- Pt2AgGe4 (space group C2/m): r2SCAN average Bader volume per Pt atom 21.3 Å^3, average Bader volume per Ag atom 20.1 Å^3, average Bader volume per Ge atom 16.9 Å^3